{"compound": "monoclinic Bi₂Se₃Te₃Y₂", "space_group": "Cm", "system": "-4.5% biaxial strain in the (100) plane", "method": "MACE-MPA-0+D3(BJ) (machine-learned potential)", "energy difference ΔE with respect to the unstrained lattice [meV atom⁻¹]": 27.44, "mean in-plane stress (negative in compression) [GPa]": -3.325}